Compound	Symmetry	Method	Result
Ga5N2PAs2	R3m	hybrid DFT (HSE06)	DOS within ~0.2 eV of E_F 0.043 states/eV per atom
Ni5Cu3	R-3m	MVS	DOS within ~0.2 eV of E_F 1.182 states/eV per atom; largest atomic spin magnetic moment 0.654 Bohr magnetons